PBEsol run on tetragonal AgCd₂InS₄ (space group I-42m), at 1.5 GPa (remark: without LO-TO splitting) finished: highest zone-center phonon = 316 cm-1